one W atom adsorbed on two Ir monolayers grown pseudomorphically on Rh(111) was studied in PBEsol (remark: the added element's arrangement is assumed), where its minimum adatom–Ir distance in the ground-state adsorption geometry equals 2.34 Å, its perpendicular height over the clean surface's highest atom, in the most favorable site equals 1.80 Å, its Bader charge q in the most favorable site equals 0.80 e, its magnitude of the adatom's Hirshfeld magnetic moment (spin only) at the lowest-energy site equals 0.00 μB and its hcp−fcc hollow-site energy difference equals -0.183 eV.
The vacancy–gallium complex (Vac_O–Ga_Sn) in rutile tin(IV) oxide (charge +2, spin 1/2, about Cs symmetry, nucleus: Sn with 6 O at 2.04 to 2.10 Å, 4.85 Å from the atom with the most spin, mean of 2 alike) was studied in HSE06 (remark: the isotropic part lacks core polarization), where its a_iso(¹¹⁹Sn) equals 12.2 MHz and its axial component b of the tin-119 hyperfine tensor (A∥ = A_iso + 2b) equals -0.67 MHz.
Within PW6B95-D3(BJ)//ωB97X-D3(BJ), the gas-phase protolysis NbCp(CO)4 + CH3OH → Nb(CH3O)(CO)4 + CpH (remark: the same calculation in ωB97M-V missed its lab check on transition metals' reaction enthalpies) is found to have an enthalpy change of the reaction at 298 K of 136.3 kJ/mol.
Within optB86b-vdW on r²SCAN geometries, vacancy-assisted lithium migration in TiB2 (titanium diboride) [P6/mmm] (occupying the Ti lattice site, associated with a missing Ti atom) (remark: the same calculation in r2SCAN missed its lab check; may not be converged with the cell's size) is found to have a diffusion activation energy at constant vacancy concentration of 5.33 eV.
Within r²SCAN+rVV10, one H atom adsorbed on bare NiSi(010) (Pnma, b < a and b < c) (remark: not checked against measurements; probably depends on the cell's size; the thin slab distorts; the surface is metastable, as it has a lower form) is found to have an adsorption energy relative to the free atom (negative = bound) of -2.982 eV.
Within HSEsol, a substitutional bismuth impurity at the boron site in cubic boron monoarsenide (ground-state configuration in each charge state) (remark: not checked against measurements) is found to have a (2+/1+) double donor level above the valence band of 0.57 eV, a pressure coefficient of ε(+2/+1) − EV of 0 meV/GPa and a d(EC − ET)/dp, +2/+1 level of -6 meV/GPa.
Within rev-vdW-DF2, the reaction Al(C2H5)F2* → Al(C2H5)F* + F* on Al-terminated Ni2Al3(10-11) (remark: this method missed its lab check) is found to have an intrinsic activation energy of the surface step, from the adsorbed reactant of 0.51 eV and an energy of the activated complex relative to the reactant in the gas phase of -1.85 eV.
Within r²SCAN, an O atom (neighbours Ga at 1.84 Å (which has 4 O), Zn at 1.98 Å (4 O), Ga at 2.01 Å (5 O), Zn at 2.16 Å (5 O)) in amorphous In-Ga-Zn-O (In:Ga:Zn = 1:3:2) (defect-free, melt-quenched sample 6) (remark: not checked against measurements; a learned potential made the glass) is found to have an O 1s binding energy shift in the initial-state approximation, relative to the O mean in the pristine film of 0.50 eV.
A suspended 0.45 nm diameter [10-10]-oriented nanowire of TaSi2 (tantalum disilicide) [P6222] (periodic Ta3Si6 cell of 9 atoms, current parallel to the wire, at 300 K) was studied in PBEsol + non-self-consistent spin-orbit coupling on rescaled r²SCAN geometries (remark: not checked against measurements; partly reconstructed from the ideal cut), where its ballistic conductance Gb with EF shifted by -0.2 eV equals 0.903 G₀, its ballistic conductance Gb with EF shifted by -0.1 eV equals 1.90 G₀, its ballistic conductance Gb with EF shifted by +0.1 eV equals 1.58 G₀ and its ballistic conductance Gb with EF shifted by +0.2 eV equals 1.15 G₀.
Within PBEsol on r²SCAN geometries, the recoil ejection of O from the surface of initially bare Al(111), then modified (added O: 3.6 per nm²) (kick along the outward normal to the O atom, which has 3 O-Al bonds to the surface and is outermost, 0.83 nm² cell at 0 K) (remark: the same calculation in r2SCAN missed its lab check on differences between elements' cohesive energies) is found to have an unrelaxed removal energy of neutral O (all atoms fixed) of 8.23 eV.
The reaction Zn-O-H* + ZrCl4 → Zn-O-ZrCl3* + HCl (next cycle's ligand exchange; following O-H* + ZnMe2 → O-ZnMe* + CH4 and then O-ZnMe* + H2O → O-Zn(OH)* + CH4; the grafted Zn is bonded to one O and one OH of the surface) on α-cristobalite SiO2(101) with 4.9 single silanols per nm² (1.63 nm² cell) was studied in r²SCAN+rVV10, where its length of the newly formed Zr–O bond in the product equals 1.83 Å.
CoCp2 adsorbed on Co/Si-terminated CoSi(100) precovered with 10.2 H per nm² (surface cell area 1.56 nm²) was studied in rev-vdW-DF2 (remark: includes a transfer of charge that depends on the cell, and is probably overstated), where its length of the longest Co-C bond within the adsorbed species equals 2.06 Å and its intramolecular C–C bond length of the adsorbed species equals 1.43 Å.
Within PBEsol on HSE06 geometries, the zirconium–calcium complex (Zr_Y–Ca_Y) in cubic yttrium sesquioxide [Ia-3] (charge +1, spin 1/2, on the Y site with 6 O at a mean 2.28 Å and the Y site with 6 O at a mean 2.28 Å, about C1 symmetry, nucleus: O with 3 Y at 2.30 to 2.54 Å and 1 Ca at 2.50 Å, with the most spin) is found to have an isotropic part of the ¹⁷O hyperfine tensor of -15.8 MHz, a ¹⁷O anisotropic HFCC A_aniso (A∥ = A_iso + 2A_aniso) of -69.0 MHz, a ¹⁷O NQCC of -8.40 MHz and a spin-up minus spin-down electron count in the atom's Voronoi cell of 0.482 electrons.
Within r²SCAN on HSE06 geometries, the lithium–lithium complex (Li_Ga–Li_Ga) in beta-gallium sesquioxide [C2/m] (charge -1, spin 1/2, on the Ga site with 4 O at a mean 1.84 Å and the Ga site with 4 O at a mean 1.84 Å, about C2 symmetry, nucleus: Li with 4 O at 1.87 to 2.10 Å, part of the defect, 1.91 Å from the atom with the most spin, mean of 2 alike) (remark: the sign means little, as η is near 1) is found to have a ⁷Li quadrupole coupling constant (QCC) of -0.25 MHz.
Hdmap adsorbed on Al/Cu-terminated θ-CuAl2(101) (Hdmap: 1-dimethylamino-2-propanol) was studied in RPBE//rev-vdW-DF2 (remark: the same calculation in rev-vdW-DF2 missed its lab check), where its energy of adsorption (negative = exothermic) equals -0.16 eV and its ΔE_form (ref. CH4(g), H2O(g), NH3(g), H2(g)) equals 5.47 eV.
The reaction Sn(NMe2)4 → Sn(NMe2)3* + NMe2* (dissociative adsorption) on bare silicon (100) surface with p(2×2) buckled dimers (1.18 nm² supercell) was studied in r²SCAN+rVV10, where its length of the newly formed Sn–Si bond in the product equals 2.64 Å and its length of the newly formed N–Si bond in the product equals 1.75 Å.
solid In(C4H10NO)(tBu)2 (C4H10NO has SMILES CNCCC[O-]) (molecular crystal, space group Pbcn, 8 formula units per primitive cell, hypothetical packing copied from the Ga analogue) was studied in rev-vdW-DF2, where its mean r(In–O) equals 2.124 Å, its mean r(In–C) equals 2.226 Å, its mean r(In–N) equals 2.338 Å, its closest intermolecular O···H contact equals 1.79 Å, its closest intermolecular C···H contact equals 2.60 Å and its closest intermolecular O···N contact equals 2.79 Å.
CH2OH(ads) → HCHO(ads) + H(ads) on Al-terminated D023-ZrAl3(110) was studied in rev-vdW-DF2, where its TS O···H distance (bond cleavage) equals 1.37 Å, its modulus of the imaginary harmonic frequency of the transition structure on a rigid slab equals 1304 cm-1, its net charge on the adsorbate at the saddle point (Bader partitioning) equals -1.58 e and its ZPE correction to Ea,fwd equals -0.18 eV.
Within LAK on r²SCAN geometries, cubic BN (F-43m) with Ge at 3.12% of the N positions and a dopant density of 2.7 × 10²¹ /cm³ (neutral impurities periodically arranged on sites of 3m symmetry, undoped crystal's r2SCAN cell dimensions, no spin-orbit interaction) (remark: not checked against measurements; another form is close in energy, and other methods may prefer it; one dopant per cell can't show mixed charge states) is found to have a host-band free-carrier density normalised to the dopant density of 0.00.
The etch step *AsH + HF(g) → F (on 1 In) + *AsH-H (HF splitting its H-F bond; once the site has reacted with 1 HF) on bare (110)-oriented In0.5Ga0.5As substrate (1.46 nm² surface cell) was studied in r²SCAN+rVV10 (remark: the alloy is an ordered stand-in), where its outward dipole moment of the cell with the products adsorbed, relative to the unreacted surface equals -0.06 e Å.
wurtzite ZnS with Cd on 4.17% of the cation sites (stress-free, one quasi-random Zn46Cd2S48 cell) was studied in PBEsol (remark: not checked against measurements), where its ε11^S (static, ⊥ c) equals 8.71, its ε∥(0) for E ∥ c at fixed strain equals 9.26, its ε∞ (E ⊥ c) equals 6.00 and its ε∞ (E ∥ c) equals 6.13.
Within HSE06 + one-dimensional multiphonon theory, interstitial H in rhombohedral LaAlO3 [R-3c] (net spin 1 μB at charge 0 and 0 μB at charge -1) (remark: one charge is never the lowest (negative U); one vibration describes it poorly; from an extrapolated curve; such values missed their lab check badly, and real capture can be far faster) is found to have an electron trapping cross-section at 300 K, direct multiphonon mechanism, trap charge 0 before capture of 1.4e-14 cm², an electron trapping cross-section at 150 K, direct multiphonon mechanism, trap charge 0 before capture of 2.2e-14 cm², an electron trapping cross-section at 450 K, direct multiphonon mechanism, trap charge 0 before capture of 1.1e-14 cm², a direct multiphonon electron capture coefficient at 300 K for the defect in charge state 0 of 2.2e-07 cm³/s and an activation energy of the electron capture cross-section near 300 K, charge state 0 of -0.02 eV.
Within PBEsol on r²SCAN geometries, vacancy-assisted antimony migration in RhAl (rhodium aluminide) [Pm-3m] (occupying the Al lattice site, associated with a missing Al atom) (remark: not checked against measurements; an upper bound; activation energies built on it missed their lab check) is found to have an activation energy for migration in three dimensions of 2.25 eV and a maximum saddle-point energy of the dopant-moving jumps, with the lowest dopant–vacancy pair as zero of 2.22 eV.
Within ωB97M-V/SMD//B3LYP-D4, the transition state in the aqueous oxidation of the Si-B bond of SiH2(OH)-BH3⁻ (a cluster model of boron-doped silicon) by H2O2 with NH3 (3 further explicit waters, etchant at 1 mol/L, its parts already together, one-step oxidation; at this point: Si-O forms, B-O forms, Si-B breaks and O-O breaks) is found to have a Wiberg bond index of the Si–B bond to the leaving group of 0.83, an IAO atomic charge at the Si centre of 1.02 e, a net atomic charge of the leaving B from IAO population analysis of -0.74 e and a bond order (Wiberg) of the nascent Si–O bond of 0.46.